Relaxed structures from a DFT study of these cases:
- O on C's site with added H near the interface of SiO2 on 4H-SiC(11-20)
- O on C's site near the interface of SiO2 on 4H-SiC(11-20)

They can include metastable forms and reference structures, such as a clean host or a free molecule. Learned potentials proposed many of the starting structures, and made any amorphous part.

A periodic cell (C79H4O58Si106, charge +2), relaxed in r2SCAN:
247
Lattice="10.6618 0 0 0 10.0772 0 0.455 0.5969 26.1351" pbc="T T T"
C 8.117 2.119 0.516
Si 2.825 0.171 0.609
C 2.843 2.087 0.58
C 4.57 7.086 0.645
C 6.435 9.528 0.619
Si 8.138 0.223 0.706
Si 4.589 5.195 0.698
C 10.069 7.226 0.735
Si 6.363 7.631 0.652
C 1.103 9.52 0.743
Si 1.039 2.642 0.762
Si 6.347 2.734 0.755
C 0.954 4.538 0.771
C 6.355 4.606 0.803
Si 9.94 5.356 0.768
Si 1.193 7.668 0.879
Si 9.041 2.736 2.121
Si 0.147 0.179 2.22
Si 5.473 0.16 2.156
Si 3.72 2.678 2.172
C 3.709 4.561 2.23
C 7.293 7.115 2.216
Si 3.743 7.72 2.235
Si 9.068 7.777 2.224
C 3.696 9.624 2.19
C 9.037 9.664 2.225
C 5.484 2.046 2.253
C 0.144 2.062 2.263
C 9.05 4.626 2.259
Si 1.934 5.169 2.275
Si 7.27 5.231 2.291
C 2.007 7.042 2.367
Si 2.828 0.177 3.737
C 2.822 2.068 3.738
C 8.161 2.095 3.717
C 6.384 9.623 3.723
Si 8.155 0.204 3.751
Si 1.04 2.688 3.786
Si 6.378 2.691 3.769
C 1.045 4.57 3.814
C 6.377 4.58 3.806
Si 4.605 5.207 3.766
Si 9.937 5.219 3.791
C 4.638 7.107 3.769
C 9.943 7.121 3.778
Si 1.063 7.726 3.816
Si 6.406 7.739 3.753
C 1.055 9.616 3.761
Si 0.165 0.177 5.301
Si 5.497 0.176 5.274
C 0.16 2.066 5.328
C 5.496 2.068 5.313
Si 3.717 2.692 5.28
Si 9.048 2.702 5.28
C 3.719 4.581 5.313
C 9.05 4.588 5.327
Si 1.945 5.21 5.327
Si 7.274 5.215 5.32
C 1.954 7.106 5.349
C 7.285 7.111 5.305
Si 3.731 7.731 5.297
Si 9.056 7.741 5.305
C 3.722 9.62 5.291
C 9.046 9.631 5.297
Si 2.83 0.179 6.822
Si 8.165 0.182 6.831
C 2.831 2.07 6.834
C 8.163 2.074 6.838
Si 6.386 2.695 6.841
Si 4.615 5.211 6.84
Si 9.946 5.216 6.849
C 4.622 7.107 6.843
Si 6.397 7.735 6.83
C 6.388 9.623 6.828
Si 1.052 2.695 6.855
C 1.059 4.583 6.872
C 6.389 4.583 6.862
C 9.951 7.113 6.852
Si 1.063 7.735 6.864
C 1.057 9.623 6.852
C 0.167 2.073 8.412
C 5.497 2.072 8.393
Si 3.721 2.693 8.363
Si 9.052 2.698 8.375
C 3.727 4.581 8.392
C 9.061 4.586 8.392
Si 1.951 5.213 8.397
Si 7.287 5.214 8.38
C 1.958 7.111 8.413
C 7.293 7.11 8.377
Si 3.73 7.732 8.362
Si 9.07 7.737 8.378
C 3.727 9.619 8.377
C 9.056 9.625 8.38
Si 0.167 10.258 8.384
Si 5.502 10.258 8.36
C 2.832 2.069 9.913
C 8.16 2.073 9.926
Si 6.388 2.695 9.923
C 6.4 4.583 9.931
Si 4.63 5.209 9.908
Si 9.956 5.212 9.917
C 4.638 7.104 9.908
C 9.969 7.109 9.928
Si 1.081 7.738 9.942
Si 6.413 7.741 9.893
C 1.054 9.628 9.943
C 6.392 9.627 9.909
Si 2.822 10.254 9.894
Si 8.17 10.259 9.906
Si 1.049 2.698 9.95
C 1.072 4.587 9.951
Si 3.713 2.7 11.432
Si 7.301 5.212 11.447
C 7.306 7.111 11.438
Si 3.742 7.716 11.391
C 3.746 9.582 11.449
Si 5.498 10.269 11.431
C 5.485 2.079 11.486
C 10.811 2.087 11.523
Si 9.041 2.697 11.46
C 3.743 4.603 11.473
C 9.071 4.585 11.459
Si 1.96 5.212 11.485
C 2.002 7.108 11.517
Si 9.097 7.741 11.453
C 9.049 9.626 11.453
Si 10.823 10.268 11.481
O 4.77 6.998 12.754
C 2.776 2.063 12.912
Si 6.452 7.739 12.94
Si 2.783 10.279 12.946
C 8.116 2.054 13.002
Si 6.372 2.712 13.03
C 6.406 4.613 13.019
Si 4.634 5.146 13.009
Si 9.983 5.233 12.974
C 9.998 7.118 12.992
C 1.046 9.627 13.029
C 6.347 9.604 12.96
Si 8.15 10.233 12.987
Si 1.043 2.736 13.075
C 1.116 4.629 13.055
Si 1.117 7.753 13.063
C 3.909 9.587 14.213
Si 3.612 2.623 14.435
Si 9.01 2.728 14.464
C 9.066 4.61 14.483
Si 7.325 5.295 14.514
C 7.288 7.156 14.473
Si 9.059 7.7 14.496
C 9.034 9.554 14.471
Si 10.748 10.221 14.545
C 10.76 2.037 14.61
C 5.403 2.084 14.569
C 3.774 4.55 14.583
Si 2.017 5.332 14.606
C 2.024 7.21 14.64
Si 5.554 10.274 14.568
Si 3.581 8.066 15.16
H 8.55 9.927 15.383
H 2.914 2.125 15.641
O 4.871 7.236 15.675
O 0.985 5.007 15.818
O 9.742 6.921 15.815
O 6.237 9.47 15.818
O 5.511 2.724 15.874
O 6.468 5.028 15.876
Si 10.046 5.294 15.932
O 0.59 9.498 15.921
O 8.48 2.33 15.976
O 0.365 2.42 16.017
Si 5.016 4.316 16.025
Si 6.385 7.822 15.973
Si 1.445 8.165 16.241
O 2.962 8.805 16.48
Si 9.709 2.787 16.98
O 9.617 4.415 17.228
O 4.321 4.628 17.424
O 7.034 7.472 17.402
O 1.098 7.32 17.558
O 9.715 2.049 18.374
Si 7.082 8.096 18.932
Si 4.436 4.306 19.015
O 5.649 8.844 19.022
O 8.442 8.981 19.02
Si 1.455 7.719 19.107
O 3.037 8.027 19.177
O 3.9 2.828 19.287
O 5.996 4.397 19.398
O 0.462 8.956 19.416
O 3.687 10.418 19.556
O 3.564 5.361 19.844
Si 4.225 8.938 19.787
Si 9.266 2.148 19.933
O 7.714 2.534 20.031
O 1.206 6.48 20.111
Si 9.672 9.261 20.065
Si 3.25 1.704 20.231
O 7.19 7.079 20.168
O 1.65 1.915 20.268
O 9.547 0.703 20.552
Si 6.811 3.722 20.628
O 10.14 3.206 20.775
Si 2.372 5.662 20.901
Si 0.956 2.902 21.346
O 7.705 4.854 21.33
O 4.449 8.572 21.343
O 9.601 8.397 21.409
O 1.752 4.299 21.466
Si 7.153 6.337 21.611
O 5.776 3.206 21.727
O 3.695 1.732 21.781
O 2.994 6.516 22.126
O 5.626 6.348 22.15
Si 4.368 7.337 22.387
Si 4.97 2.175 22.65
O 0.987 2.218 22.824
O 8.073 6.959 22.788
Si 8.935 8.323 22.867
O 5.873 0.897 22.988
O 7.943 9.542 23.191
Si 7.162 0.662 23.93
O 8.06 2.018 23.921
O 4.428 7.92 23.891
O 4.527 2.887 24.02
O 10.048 3.755 24.047
O 10.126 8.266 23.971
Si 0.857 3.098 24.173
O 2.218 3.996 24.343
O 7.601 4.558 24.429
Si 8.644 3.294 24.728
Si 3.646 3.665 25.106
Si 3.981 8.361 25.365
Si 10.315 8.975 25.401
O 6.473 10.494 25.405
O 4.328 5.094 25.519
Si 7.789 5.798 25.487
O 7.476 7.425 25.465
O 0.991 9.954 25.531
O 3.885 9.999 25.474
O 9.179 10.124 25.529
O 0.761 2.44 25.657
H 6.023 2.892 25.733
O 9.398 5.654 25.668
O 2.495 7.747 25.699
H 1.936 5.527 26.033

A periodic cell (C79H4O58Si106, charge -2), relaxed in r2SCAN:
247
Lattice="10.6618 0 0 0 10.0772 0 0.455 0.5969 26.1351" pbc="T T T"
C 8.118 2.113 0.514
Si 2.827 0.152 0.614
C 2.843 2.075 0.577
C 4.574 7.077 0.638
C 6.438 9.522 0.629
Si 8.142 0.212 0.716
Si 4.591 5.185 0.704
C 10.073 7.22 0.728
Si 6.367 7.625 0.659
C 1.107 9.51 0.742
Si 1.039 2.633 0.77
Si 6.348 2.728 0.764
C 0.957 4.53 0.768
C 6.36 4.6 0.803
Si 9.944 5.351 0.775
Si 1.198 7.666 0.879
Si 9.046 2.73 2.135
Si 5.476 0.15 2.171
Si 0.155 0.171 2.221
C 5.487 2.039 2.247
Si 3.722 2.669 2.181
C 3.713 4.553 2.224
C 7.299 7.11 2.208
Si 3.748 7.712 2.244
Si 9.077 7.772 2.229
C 3.702 9.617 2.181
C 9.044 9.659 2.22
C 0.145 2.056 2.259
C 9.054 4.622 2.255
Si 1.939 5.163 2.283
Si 7.276 5.226 2.3
C 2.012 7.034 2.358
Si 2.835 0.167 3.745
C 2.825 2.061 3.729
C 8.164 2.09 3.709
C 6.391 9.618 3.717
Si 8.162 0.197 3.759
Si 1.044 2.682 3.795
Si 6.382 2.685 3.779
C 1.05 4.564 3.807
C 6.382 4.575 3.799
Si 4.61 5.201 3.777
Si 9.944 5.215 3.8
C 4.646 7.101 3.762
C 9.952 7.117 3.768
Si 1.074 7.721 3.823
Si 6.414 7.734 3.762
C 1.062 9.61 3.751
Si 0.175 0.17 5.311
Si 5.503 0.17 5.287
C 0.166 2.062 5.318
C 5.5 2.063 5.302
Si 3.721 2.686 5.292
Si 9.054 2.698 5.292
C 3.726 4.577 5.304
C 9.057 4.585 5.317
Si 1.952 5.207 5.339
Si 7.279 5.212 5.331
C 1.964 7.102 5.339
C 7.295 7.108 5.291
Si 3.742 7.726 5.319
Si 9.067 7.737 5.314
C 3.729 9.615 5.275
C 9.055 9.629 5.286
Si 2.847 0.164 6.838
Si 8.173 0.178 6.84
C 2.837 2.062 6.819
C 8.167 2.073 6.823
C 6.395 4.58 6.85
C 4.632 7.104 6.845
C 9.965 7.113 6.835
Si 6.406 7.733 6.841
C 1.067 9.62 6.839
C 6.398 9.622 6.814
Si 1.061 2.691 6.867
Si 6.389 2.692 6.853
C 1.066 4.58 6.861
Si 4.62 5.211 6.858
Si 9.954 5.218 6.86
Si 1.082 7.732 6.882
C 0.17 2.074 8.396
C 5.504 2.069 8.376
Si 3.724 2.687 8.376
Si 9.059 2.702 8.384
C 3.733 4.575 8.378
C 9.065 4.59 8.377
Si 1.961 5.217 8.412
Si 7.29 5.223 8.391
C 1.977 7.109 8.401
C 7.307 7.115 8.352
Si 3.754 7.719 8.427
Si 9.082 7.739 8.386
C 3.74 9.608 8.352
C 9.066 9.629 8.361
Si 5.509 10.248 8.376
Si 0.182 10.255 8.398
C 2.827 2.045 9.876
C 8.168 2.08 9.909
Si 6.391 2.704 9.931
C 1.071 4.592 9.935
C 6.407 4.586 9.912
Si 4.628 5.202 9.938
Si 9.966 5.235 9.918
C 4.655 7.08 9.941
C 9.999 7.124 9.895
Si 6.415 7.731 9.91
C 1.074 9.631 9.919
C 6.402 9.627 9.895
Si 2.854 10.225 9.912
Si 8.178 10.26 9.913
Si 1.067 2.703 9.953
Si 1.12 7.742 9.973
C 5.491 2.094 11.45
Si 3.7 2.656 11.417
C 3.712 4.508 11.42
C 9.067 4.606 11.436
Si 7.284 5.254 11.449
C 7.373 7.132 11.384
Si 9.113 7.758 11.434
C 3.737 9.628 11.414
C 9.091 9.65 11.423
Si 5.495 10.278 11.447
C 10.826 2.098 11.505
Si 9.06 2.725 11.451
Si 1.982 5.255 11.485
C 2.021 7.144 11.492
Si 10.861 10.268 11.48
Si 3.976 7.715 11.656
Si 6.323 7.919 12.774
C 2.778 2.029 12.901
C 6.461 9.774 12.938
C 8.147 2.114 12.971
Si 6.365 2.725 13.014
C 1.114 4.641 13.041
C 6.346 4.631 12.982
Si 4.498 5.053 13.027
Si 9.983 5.258 12.955
O 4.038 6.607 12.998
C 9.989 7.134 12.969
C 1.062 9.631 13.018
Si 2.858 10.211 12.977
Si 8.185 10.292 12.953
Si 1.078 2.741 13.065
Si 1.132 7.756 13.053
C 3.86 9.608 14.304
Si 9.015 2.766 14.43
Si 7.255 5.356 14.445
C 7.22 7.208 14.383
Si 8.992 7.732 14.43
C 9.054 9.584 14.437
C 5.408 2.069 14.542
Si 3.59 2.516 14.461
C 9.025 4.645 14.454
Si 5.494 10.244 14.491
Si 10.778 10.21 14.538
C 10.761 2.048 14.6
C 3.706 4.424 14.62
Si 2.016 5.355 14.603
C 1.956 7.231 14.687
Si 3.527 8.177 15.239
H 8.536 9.955 15.329
H 2.9 2.003 15.658
O 0.93 5.021 15.794
O 6.423 5.045 15.829
O 9.666 6.955 15.786
O 4.818 7.286 15.761
O 6.261 9.5 15.773
O 5.533 2.7 15.877
Si 9.997 5.338 15.882
Si 6.336 7.858 15.884
O 0.583 9.498 15.945
O 0.366 2.434 16.023
O 8.478 2.362 15.954
Si 4.996 4.274 15.965
Si 1.361 8.096 16.261
O 2.854 8.579 16.705
Si 9.703 2.834 16.93
O 9.588 4.454 17.206
O 4.335 4.59 17.411
O 7.016 7.511 17.353
O 0.889 7.283 17.612
O 9.701 2.111 18.357
Si 7.042 8.103 18.857
Si 4.414 4.288 18.974
O 5.591 8.818 19.032
O 8.384 9.022 19.033
Si 1.364 7.691 19.097
O 3.965 2.782 19.296
O 2.956 7.948 19.288
O 5.949 4.448 19.448
O 0.438 8.975 19.465
O 3.59 10.375 19.554
O 3.472 5.284 19.816
Si 4.158 8.903 19.768
Si 9.249 2.184 19.894
O 7.694 2.565 20.029
Si 9.63 9.293 20.047
O 1.118 6.464 20.144
O 7.183 7.089 20.121
Si 3.242 1.691 20.211
O 1.653 1.969 20.263
O 9.52 0.741 20.532
Si 6.788 3.744 20.631
O 10.117 3.218 20.784
Si 2.321 5.665 20.881
Si 0.934 2.922 21.349
O 7.69 4.873 21.333
O 4.422 8.6 21.348
O 9.559 8.446 21.41
O 1.705 4.325 21.523
Si 7.137 6.366 21.561
O 3.699 1.711 21.766
O 5.785 3.207 21.755
O 5.611 6.368 22.113
O 2.985 6.515 22.097
Si 4.348 7.349 22.363
Si 4.959 2.169 22.645
O 0.978 2.213 22.821
O 8.044 6.979 22.76
Si 8.91 8.336 22.863
O 5.862 0.896 23.001
O 7.92 9.549 23.21
Si 7.149 0.672 23.948
O 8.052 2.023 23.922
O 4.413 7.903 23.881
O 4.505 2.875 24.014
O 10.046 3.747 24.047
O 10.102 8.266 23.967
Si 0.857 3.092 24.174
O 2.217 3.991 24.341
O 7.609 4.56 24.429
Si 8.644 3.29 24.743
Si 3.642 3.653 25.117
Si 3.981 8.347 25.364
Si 10.315 8.974 25.402
O 6.465 10.505 25.416
O 4.334 5.082 25.515
Si 7.792 5.793 25.497
O 7.477 7.419 25.46
O 0.989 9.944 25.509
O 3.884 9.986 25.464
O 9.172 10.119 25.526
O 0.763 2.436 25.653
H 6.03 2.905 25.728
O 9.404 5.65 25.667
O 2.495 7.735 25.691
H 1.938 5.521 26.032

A periodic cell (C79H4O58Si106, charge -2), relaxed in r2SCAN:
247
Lattice="10.6618 0 0 0 10.0772 0 0.455 0.5969 26.1351" pbc="T T T"
C 8.115 2.123 0.512
Si 2.822 0.164 0.608
C 2.838 2.086 0.575
C 4.57 7.088 0.63
C 6.435 9.531 0.626
Si 8.137 0.222 0.715
Si 4.587 5.196 0.698
C 10.07 7.231 0.73
Si 6.364 7.635 0.656
C 1.103 9.522 0.74
Si 1.035 2.644 0.768
Si 6.344 2.739 0.761
C 0.953 4.541 0.766
C 6.356 4.611 0.801
Si 9.94 5.362 0.775
Si 1.194 7.678 0.876
Si 9.041 2.741 2.134
Si 0.149 0.183 2.217
Si 5.471 0.161 2.165
C 5.482 2.051 2.245
Si 3.717 2.681 2.176
C 3.708 4.565 2.22
C 7.295 7.12 2.205
Si 3.743 7.724 2.231
Si 9.072 7.783 2.229
C 3.697 9.629 2.172
C 9.039 9.67 2.219
C 0.14 2.068 2.256
C 9.05 4.633 2.255
Si 1.935 5.175 2.28
Si 7.271 5.237 2.299
C 2.007 7.045 2.355
Si 2.827 0.182 3.734
C 2.819 2.075 3.723
C 8.158 2.102 3.708
C 4.641 7.114 3.744
C 1.055 9.623 3.747
C 6.385 9.63 3.713
Si 8.155 0.208 3.756
Si 1.038 2.695 3.793
Si 6.376 2.697 3.777
C 1.045 4.577 3.806
C 6.377 4.587 3.797
Si 4.605 5.215 3.771
Si 9.938 5.227 3.801
C 9.945 7.128 3.768
Si 1.066 7.733 3.819
Si 6.408 7.746 3.757
Si 0.165 0.183 5.305
Si 5.495 0.182 5.281
C 0.158 2.075 5.315
C 5.494 2.076 5.3
Si 3.715 2.702 5.285
Si 9.047 2.709 5.292
C 3.72 4.592 5.301
C 9.051 4.596 5.318
Si 1.946 5.22 5.338
Si 7.274 5.224 5.331
C 1.956 7.116 5.334
C 7.288 7.119 5.288
Si 3.735 7.742 5.29
Si 9.058 7.748 5.314
C 3.719 9.631 5.259
C 9.046 9.64 5.284
Si 2.835 0.188 6.815
Si 8.163 0.186 6.838
C 2.829 2.083 6.812
C 8.161 2.082 6.825
C 4.623 7.125 6.801
C 9.955 7.122 6.837
Si 6.399 7.743 6.838
C 1.056 9.635 6.832
C 6.389 9.632 6.81
Si 1.053 2.705 6.865
Si 6.383 2.704 6.853
C 1.061 4.593 6.863
C 6.39 4.593 6.852
Si 4.616 5.233 6.852
Si 9.948 5.226 6.863
Si 1.067 7.746 6.875
C 3.719 9.64 8.327
C 0.167 2.086 8.398
C 5.495 2.079 8.376
Si 3.72 2.72 8.366
Si 9.053 2.705 8.388
C 3.732 4.601 8.379
C 9.065 4.593 8.385
Si 1.958 5.231 8.413
Si 7.288 5.228 8.397
C 1.956 7.124 8.396
C 7.303 7.12 8.356
Si 3.73 7.747 8.358
Si 9.075 7.742 8.393
C 9.055 9.632 8.36
Si 0.166 10.264 8.393
Si 5.496 10.259 8.369
C 4.636 7.11 9.816
Si 2.819 0.228 9.865
C 2.824 2.12 9.872
C 8.163 2.071 9.911
Si 6.386 2.7 9.934
C 6.401 4.583 9.915
Si 4.631 5.238 9.935
Si 9.965 5.23 9.934
C 9.975 7.12 9.924
Si 6.395 7.728 9.911
C 1.058 9.643 9.911
C 6.387 9.623 9.891
Si 8.162 10.249 9.915
Si 1.059 2.725 9.958
C 1.083 4.614 9.954
Si 1.118 7.752 9.982
C 3.688 9.743 11.334
Si 3.722 2.695 11.441
C 9.075 4.576 11.445
C 7.267 7.084 11.436
Si 3.925 7.897 11.412
C 9.063 9.614 11.426
Si 5.476 10.263 11.442
C 5.501 2.083 11.459
C 10.825 2.082 11.506
Si 9.053 2.688 11.463
C 3.772 4.599 11.493
Si 7.288 5.202 11.466
Si 2.014 5.256 11.51
C 2.078 7.149 11.517
Si 9.054 7.726 11.466
Si 10.84 10.25 11.481
Si 6.104 7.73 12.846
C 2.785 2.03 12.902
C 6.378 9.644 12.943
C 8.151 2.018 12.982
Si 6.398 2.655 13.03
C 6.448 4.508 13.01
C 1.127 4.623 13.047
Si 9.993 5.228 12.966
C 10.002 7.106 12.972
C 1.062 9.613 13.011
Si 2.856 10.207 12.967
Si 8.132 10.192 12.961
Si 1.08 2.72 13.07
Si 4.671 5.046 13.112
Si 1.153 7.744 13.069
O 4.887 6.622 13.409
C 3.846 9.574 14.296
Si 9.021 2.707 14.434
C 7.261 7.162 14.434
C 9.049 9.537 14.437
C 5.411 2.025 14.546
Si 3.602 2.502 14.461
C 9.063 4.592 14.47
Si 7.298 5.313 14.483
Si 9.011 7.686 14.455
Si 5.484 10.204 14.5
Si 10.768 10.175 14.529
C 10.77 2.008 14.604
C 3.734 4.409 14.622
Si 2.04 5.312 14.614
C 2.007 7.186 14.678
Si 3.556 8.161 15.279
H 8.533 9.907 15.33
H 2.904 1.996 15.655
O 0.979 4.966 15.817
O 9.742 6.906 15.786
O 6.284 9.487 15.775
O 5.53 2.659 15.883
O 6.441 4.998 15.853
Si 10.043 5.284 15.892
O 4.838 7.329 15.915
Si 6.38 7.842 15.922
O 0.563 9.438 15.924
O 8.484 2.319 15.963
O 0.373 2.386 16.029
Si 5.012 4.239 15.983
Si 1.362 8.053 16.253
O 2.829 8.588 16.709
Si 9.711 2.788 16.938
O 9.618 4.41 17.216
O 4.343 4.556 17.423
O 7.085 7.515 17.385
O 0.911 7.243 17.614
O 9.697 2.07 18.366
Si 7.071 8.109 18.883
Si 4.436 4.267 18.988
O 5.613 8.815 19.038
Si 1.388 7.672 19.093
O 8.401 9.04 19.069
O 3.989 2.762 19.313
O 2.981 7.927 19.281
O 5.973 4.429 19.453
O 0.46 8.956 19.46
O 3.593 10.357 19.558
O 3.498 5.267 19.828
Si 4.176 8.889 19.766
Si 9.266 2.167 19.909
O 7.71 2.543 20.062
O 1.141 6.45 20.147
O 7.203 7.092 20.145
Si 9.663 9.289 20.064
Si 3.254 1.673 20.219
O 1.666 1.96 20.265
O 9.569 0.736 20.561
Si 6.804 3.732 20.645
O 10.136 3.221 20.773
Si 2.341 5.653 20.887
Si 0.947 2.917 21.348
O 7.703 4.865 21.346
O 4.438 8.587 21.346
O 9.591 8.434 21.422
O 1.724 4.314 21.529
Si 7.152 6.358 21.578
O 3.706 1.693 21.775
O 5.787 3.207 21.765
O 5.627 6.362 22.132
O 3.001 6.505 22.103
Si 4.361 7.342 22.367
Si 4.963 2.164 22.65
O 0.979 2.212 22.823
O 8.061 6.974 22.774
Si 8.924 8.334 22.868
O 5.871 0.893 23
O 7.933 9.55 23.204
Si 7.16 0.671 23.945
O 8.056 2.028 23.921
O 4.415 7.91 23.88
O 4.501 2.869 24.018
O 10.045 3.754 24.044
O 10.11 8.268 23.977
Si 0.856 3.099 24.171
O 2.216 3.998 24.339
O 7.607 4.566 24.428
Si 8.643 3.298 24.741
Si 3.64 3.659 25.114
Si 3.978 8.359 25.358
Si 10.313 8.984 25.406
O 6.466 10.507 25.411
O 4.333 5.088 25.509
Si 7.79 5.802 25.494
O 7.476 7.429 25.459
O 0.984 9.956 25.509
O 3.878 9.998 25.458
O 9.167 10.128 25.525
O 0.759 2.446 25.652
H 6.027 2.911 25.726
O 9.401 5.659 25.666
O 2.491 7.748 25.688
H 1.934 5.532 26.03

A periodic cell (C79H4O58Si106, charge +2), relaxed in HSE06:
247
Lattice="10.6618 0 0 0 10.0772 0 0.455 0.5969 26.1351" pbc="T T T"
C 8.106 2.115 0.54
Si 2.801 0.155 0.627
C 2.829 2.076 0.596
C 6.418 9.52 0.616
Si 8.119 0.212 0.722
Si 4.575 5.189 0.73
C 4.552 7.077 0.668
Si 6.344 7.622 0.669
Si 1.028 2.637 0.775
Si 6.334 2.727 0.777
C 0.938 4.532 0.793
C 6.338 4.596 0.835
Si 9.926 5.354 0.796
C 10.052 7.222 0.751
C 1.081 9.514 0.757
Si 1.177 7.671 0.897
Si 9.023 2.73 2.138
Si 5.451 0.149 2.159
Si 0.128 0.173 2.224
Si 3.701 2.668 2.186
C 7.273 7.109 2.233
Si 9.049 7.773 2.236
C 3.676 9.617 2.204
C 9.017 9.659 2.239
C 5.464 2.037 2.268
C 0.122 2.057 2.271
C 3.687 4.552 2.254
C 9.03 4.621 2.282
Si 1.915 5.163 2.292
Si 7.254 5.226 2.315
Si 3.721 7.714 2.251
C 1.987 7.033 2.384
Si 2.802 0.169 3.744
C 2.796 2.061 3.748
C 8.136 2.09 3.729
C 6.359 9.618 3.731
Si 8.129 0.198 3.756
Si 1.015 2.682 3.792
Si 6.354 2.684 3.78
C 1.019 4.563 3.828
C 6.351 4.573 3.824
Si 4.582 5.201 3.781
Si 9.915 5.215 3.806
C 4.615 7.101 3.786
C 9.919 7.116 3.792
Si 1.038 7.722 3.822
Si 6.382 7.734 3.763
C 1.03 9.611 3.77
Si 0.134 0.172 5.299
Si 5.466 0.17 5.275
C 0.13 2.061 5.332
C 5.465 2.062 5.322
Si 3.688 2.686 5.285
Si 9.019 2.696 5.285
C 3.69 4.576 5.327
C 9.021 4.583 5.339
Si 1.917 5.206 5.334
Si 7.247 5.211 5.33
C 7.257 7.107 5.319
Si 3.701 7.727 5.303
Si 9.026 7.738 5.31
C 3.692 9.615 5.298
C 9.016 9.627 5.305
C 1.926 7.101 5.356
Si 2.798 0.174 6.822
Si 8.13 0.178 6.829
C 2.797 2.066 6.84
C 8.128 2.07 6.841
Si 6.353 2.69 6.844
Si 4.584 5.207 6.847
Si 6.364 7.733 6.834
C 6.354 9.62 6.834
Si 1.019 2.69 6.853
C 1.026 4.578 6.877
C 6.356 4.579 6.872
Si 9.914 5.213 6.853
C 4.59 7.103 6.856
C 9.917 7.109 6.86
Si 1.029 7.733 6.857
C 1.023 9.62 6.852
C 5.46 2.068 8.396
C 10.79 2.07 8.409
Si 3.685 2.69 8.363
Si 9.015 2.694 8.372
C 3.692 4.58 8.401
C 9.024 4.582 8.396
Si 1.915 5.209 8.393
Si 7.252 5.211 8.383
C 1.921 7.107 8.405
C 7.253 7.107 8.388
Si 3.688 7.735 8.357
Si 9.027 7.736 8.375
C 3.688 9.619 8.381
C 9.017 9.623 8.382
Si 5.464 10.254 8.358
Si 10.79 10.256 8.373
C 2.79 2.071 9.912
C 8.12 2.071 9.925
Si 1.007 2.693 9.941
Si 6.348 2.689 9.922
C 1.031 4.582 9.947
C 6.361 4.581 9.936
Si 4.593 5.2 9.913
Si 9.915 5.209 9.913
C 4.603 7.098 9.929
C 9.918 7.106 9.93
Si 1.022 7.741 9.908
Si 6.375 7.745 9.896
C 1.015 9.628 9.93
C 6.349 9.625 9.915
Si 2.784 10.257 9.891
Si 8.129 10.256 9.903
Si 3.63 7.776 11.305
Si 3.669 2.676 11.434
Si 7.26 5.203 11.448
Si 5.456 10.262 11.432
C 5.444 2.072 11.483
C 10.77 2.084 11.512
Si 9.001 2.694 11.453
C 3.702 4.596 11.476
C 9.031 4.585 11.457
Si 1.917 5.205 11.471
C 1.94 7.104 11.469
C 7.252 7.104 11.45
Si 9.058 7.745 11.456
C 3.687 9.607 11.465
C 9.005 9.627 11.453
Si 10.781 10.266 11.459
C 2.735 2.042 12.917
C 8.079 2.056 12.996
Si 6.33 2.681 13.034
C 1.08 4.621 13.043
C 6.373 4.599 13.018
Si 4.592 5.029 13.024
Si 9.947 5.231 12.965
O 4.652 7.052 12.955
C 9.959 7.117 12.998
Si 1.067 7.755 13.001
Si 6.498 7.789 12.962
C 0.999 9.624 12.997
C 6.298 9.625 12.982
Si 2.75 10.246 12.978
Si 8.104 10.238 12.983
Si 1.006 2.723 13.057
Si 3.571 2.59 14.441
Si 8.98 2.734 14.449
Si 3.838 7.706 14.437
C 3.738 9.524 14.438
C 9.039 4.616 14.472
Si 7.3 5.295 14.505
C 2.096 7.188 14.493
C 7.266 7.16 14.493
Si 9.044 7.708 14.525
C 8.995 9.562 14.47
Si 10.706 10.229 14.502
C 5.359 2.048 14.566
C 10.725 2.046 14.591
C 3.735 4.515 14.596
Si 1.979 5.314 14.583
Si 5.459 10.232 14.577
H 8.51 9.942 15.378
O 4.809 7.216 15.638
H 2.875 2.117 15.653
O 0.961 5.073 15.811
O 9.702 6.926 15.84
O 3.131 9.368 15.768
O 0.614 9.472 15.827
O 6.187 9.456 15.82
O 5.479 2.689 15.857
O 6.44 5.008 15.853
Si 10.015 5.314 15.919
O 8.46 2.343 15.961
O 0.335 2.447 15.971
Si 5.006 4.274 16.024
Si 6.321 7.822 15.984
Si 1.787 8.377 15.964
Si 9.69 2.806 16.953
O 9.602 4.428 17.207
O 1.661 7.585 17.334
O 4.356 4.605 17.431
O 6.941 7.477 17.421
O 9.7 2.07 18.34
Si 7.151 8.107 18.938
Si 4.535 4.284 19.014
Si 1.708 7.79 18.955
O 8.585 8.86 18.971
O 5.83 9.019 19.12
O 3.274 8.077 19.195
O 3.941 2.838 19.293
O 0.587 8.899 19.308
O 6.102 4.306 19.358
O 3.754 10.459 19.61
O 1.39 6.47 19.832
Si 9.319 2.115 19.918
O 3.74 5.363 19.875
Si 4.392 9.028 19.859
Si 9.813 9.199 20.003
O 7.771 2.468 20.121
O 7.184 7.059 20.144
Si 3.297 1.744 20.267
O 1.703 1.955 20.278
O 9.67 0.654 20.444
Si 6.873 3.691 20.649
O 10.178 3.198 20.736
Si 2.459 5.706 20.798
Si 0.997 2.968 21.322
O 7.727 4.864 21.332
O 1.764 4.385 21.379
O 9.723 8.407 21.392
O 4.576 8.641 21.408
Si 7.168 6.346 21.602
O 5.81 3.224 21.743
O 3.727 1.78 21.815
O 3.008 6.612 22.021
O 5.649 6.366 22.167
Si 4.398 7.367 22.392
Si 5.008 2.204 22.683
O 8.108 7.009 22.73
O 1.015 2.312 22.806
Si 8.991 8.355 22.828
O 5.911 0.926 23.01
O 8 9.582 23.147
Si 7.203 0.662 23.942
O 4.395 7.892 23.914
O 8.087 2.022 23.959
O 4.543 2.912 24.044
O 10.135 8.278 23.975
O 10.046 3.772 24.075
Si 0.862 3.136 24.184
O 2.227 4.02 24.367
O 7.596 4.555 24.463
Si 8.651 3.302 24.768
Si 3.645 3.666 25.133
Si 3.96 8.348 25.387
Si 10.306 8.976 25.414
O 6.488 10.468 25.401
Si 7.773 5.787 25.527
O 7.452 7.407 25.486
O 3.875 9.983 25.499
O 9.153 10.107 25.545
O 4.322 5.09 25.554
O 0.971 9.949 25.553
O 0.766 2.45 25.653
O 9.38 5.641 25.705
O 2.476 7.739 25.723
H 6.013 2.882 25.752
H 1.917 5.527 26.056
